Q: What does LAK + defect scattering theory give for interstitial P in NiAl in Pm-3m (remark: not checked against measurements; may depend on the cell's size)?
A: The residual resistivity in the dilute limit is 14.1 μΩ cm per at.%.

Task: estimate the ωB97M-V//r2SCAN+rVV10 result for the reaction Ru(tmm)(CO)3 → Ru(tmm)(CO)2* + CO (Ru(tmm)(CO)3 = tricarbonyl(trimethylenemethane)ruthenium) at a full inhibitor layer of butylphosphonic acid (bound by BuPO3H2 + OH* → PC4H10O3* + H2O; 5.4 per nm²), less one molecule per cell, on amorphous Al2O3 with 7.2×10¹⁴ OH/cm² (lateral cell area: 1.11 nm²) (remark: not checked against measurements; a structure isn't fully relaxed; from a constrained structure, not a true saddle; one patch of a glass that a learned potential made; other bonds change too; the reference layer relaxed to a lower form; the slab has a lower form).
Answer: transition-state energy (relative to the separated reactants) 5.65 eV, activation barrier (from the adsorbed state) 6.30 eV and shift of the transition-state energy by the inhibitor (inhibited less uninhibited surface, each at its best site) 4.95 eV

Task: estimate the r2SCAN+rVV10 result for the reaction GeH3* → GeH2* + H* (decomposition of an adsorbed fragment; the group's H moves to a surface Ge atom that is three or more bonds from its site, and its Ge atom bonds to a surface Ge atom that is two bonds from its site) at the two atoms of one dimer (Ge-GeH3 and Sn-H) on otherwise clean Ge(001)-(2×1) surface (2.56 nm² slab cell) (remark: not checked against measurements).
Answer: reaction energy (to the product, at the best site found) -0.38 eV

Task: estimate the rev-vdW-DF2 result for Cl in place of one Mo atom 4.4 Å below the Mo(110) surface (remark: this method missed its lab check on pure metals).
Answer: substitution energy (Cl taken from gaseous HCl minus ½ H2, Mo returned to solid Mo) 3.48 eV

Task: estimate the ωB97X-D3(BJ) result for gaseous SnCl2(OEt) (name: dichloro(ethoxo)tin).
Answer: zero-point energy 1.978 eV

Q: What does rev-vdW-DF2 give for the band of the rock of CH3 bonded to N (mixed with the skeletal bend at N bonded to two C and two Ru; Hf-N stretch of N bonded to two C and Hf; the 4th highest in wavenumber of 4 such; 2 modes per cell) at the reacting site after the step Hf(NMe2)4 → Hf(NMe2)3* + NMe2* on bare Ru(0001) (1.0 nm² cell) (remark: not checked against measurements; the product may have lower forms)?
A: The infrared intensity (per cell, field normal to the surface) is 5.4 km/mol.

Q: What does transition-state theory on r2SCAN+rVV10 give for the reaction C4H12NSi* + H2O → C4H13NOSi + H* at a full inhibitor layer of bis(dimethylamino)dimethylsilane (bound by SiMe2(NMe2)2 + H* → SiC4H12N* + C2H7N; 2.1 per nm²) on amorphous SiO2 with 4.1×10¹⁴ OH/cm² (supercell area 1.45 nm², p_gas = 10 Pa) (remark: this method missed its lab check on layers' densities and losses; one patch of a glass that a learned potential made; the loss may only thin the layer; the slab has a lower form)?
A: The log10 of the net rate per site in s⁻¹, ignoring competing reactions (150 °C) is -11.4, the log10 of the net rate per site in s⁻¹, ignoring competing reactions (250 °C) is -9.2, the log10 of the net rate per site in s⁻¹, ignoring competing reactions (350 °C) is -7.8 and the log10 of the net rate per site in s⁻¹, ignoring competing reactions (450 °C) is -6.7.

Task: estimate the ωB97X-D3(BJ) result for the gas-phase reaction Al(CH3)3 + SiH3NHSiH3 → Al(N(SiH3)2)(CH3)2 + CH4 (second reactant: a molecular model of an imide bridge; surface modeled: silicon nitride).
Answer: Al-C distance (reacting bond in the first reactant) 1.96 Å, Al-C Mayer bond order (reacting bond in the first reactant) 1.05, Hirshfeld charge on the Al in the first reactant 0.59 e, H-N distance (reacting bond in the second reactant) 1.01 Å and H-N Mayer bond order (reacting bond in the second reactant) 0.91

Task: estimate the PBEsol ΔSCF on r2SCAN+rVV10 geometries result for a surface N atom (bonded to 3 Ga, and to In of the adsorbate; level with the adsorbate-free surface's top heavy atom) beside reacted InMe3 (split into CH3In (on Ga and N), CH3 (on N) and CH3 (on Ga)) on clean (10-10)-oriented GaN surface (adsorbate coverage of 1.01 per nm²) (remark: its lab check passed, but had no case like this; other products may be lower).
Answer: core-level N 1s binding energy (from the vacuum level of the adsorbate-free surface, calibrated to one measured line) 402.06 eV and core-level N 1s binding-energy shift (relative to the substrate's own line) -0.02 eV

Q: What does harmonic transition-state theory on rev-vdW-DF2 give for the reaction dmap* → CH3N(CH3)CH2C(CH3)O* + H* on Ni/Si-terminated NiSi(111) precovered with 10.4 O per nm² (1.16 nm² cell, dmap: 1-dimethylamino-2-propoxide) (remark: this method missed its lab check on clean surfaces' barriers; the surface itself rearranges; the layer rearranges into a lower form than its reference; the layer has a lower arrangement that the search missed; the search may have missed a lower arrangement of the layer; may include a further rebuilding of the surface; may be too fast, as any rise to the separated fragments isn't counted)?
A: The log10 of the backward rate constant in s⁻¹ (300 °C, per site at unit coverages) is -1.2.

Task: estimate the r2SCAN+rVV10 on rescaled rev-vdW-DF2 geometries result for C in place of one Si atom in the top plane of the Co/Si-terminated CoSi(100) surface (remark: the same calculation in rev-vdW-DF2 missed its lab check on pure metals; the slab may have a lower magnetic state; the clean slab may be magnetic).
Answer: substitution energy (C taken from gaseous CH4 minus 2 H2, Si returned to solid Si) 3.87 eV

Task: estimate the DD-r2SCAN result for a defect pair of a hafnium vacancy and substitutional fluorine on the oxygen site (V_Hf–F_O) in m-HfO2 (minimum-energy configuration at every charge state) (remark: not checked against measurements).
Answer: relaxation volume (charge -3, Fermi level at the valence band top) 9.6 Å³, relaxation volume (charge -3, Fermi level at the conduction band bottom) 5.8 Å³, slope of the formation energy with tensile biaxial strain in the (001) plane (charge -3, Fermi level at the valence band top) -167 meV/% and slope of the formation energy with tensile strain under uniaxial stress along [100] (charge -3, Fermi level at the valence band top) -173 meV/%

Q: What does DFT (r2SCAN) give for an In atom (with a share of the trapped electrons; neighbours O at 2.06, 2.18, 2.21 and 2.35 Å; nearest metal In at 2.77 Å; 3.78 Å from the defect) at interstitial H (charge -1; as a hydroxyl; nearest metals Ga at 2.3 Å, Ga at 2.5 Å, In at 2.7 Å, Ga at 2.9 Å and In at 3.1 Å) in a-In-Ga-O (cation ratio In:Ga = 1:2) (remark: a learned potential made the glass; metals trap two of the electrons, and in HSE06 such forms are almost never as stable as charge +1)?
A: The gain of s electrons in the atom's sphere (relative to the same atom without the defect) is 0.11.

Q: What does r2SCAN-D4//ωB97X-D3(BJ) give for the gas-phase ion-pair formation e⁻ + MoCl5(SMe2) → MoCl5⁻ + Me2S⁺ + e⁻ (remark: not checked against measurements)?
A: The thermochemical threshold energy at 0 K is 5.35 eV.

Task: estimate the HSE06 ΔSCF on r2SCAN geometries result for a defect pair of tin at a substitutional site and bismuth at a substitutional site (Sn_Si–Bi_Si) in Si (charge +1, atom: Bi with 3 Si at 2.60 to 2.61 Å and 1 Sn at 2.79 Å, part of the defect) (remark: such values missed their lab check, which had only other elements; one k-point can split like atoms by about 0.3 eV; the frozen core may make Bi's shifts too large).
Answer: core-level Bi 4f binding-energy shift (relative to Bi on Si's site at charge +1) -0.13 eV

Task: estimate the PBE0-D3(BJ)/SMD//B3LYP-D4 with 12 explicit outer waters result for [Co(H2O)6]^2+ + CH4N2S <=> [Co(CH4N2S)(H2O)5]^2+ + H2O (aqueous) (ligand, in any protonation state: thiourea) (remark: the same calculation in ωB97M-V/SMD missed its lab check; the method's mean absolute error on like measurements is 2.2 log units; a structure keeps a stray imaginary mode).
Answer: log10 of the binding constant at 25 °C 0.1